Calculated properties

crystal	case	theory	remark	surface energy σ [J/m^2]	observed
zincblende CdO	(110) face, film thickness 9.0 Å	PET-OMAD-S (machine-learned potential)	-	0.83	CdO (Fm-3m): mean surface energy = 0.5 J/m² (rough surface enthalpy from heat of dissolution of powder, heat of solution calorimetry)
rutile HfO₂	(001) face, film thickness 8.0 Å	DFT (r2SCAN)	doubtful: it includes the strain energy of another functional's geometry	2.31	-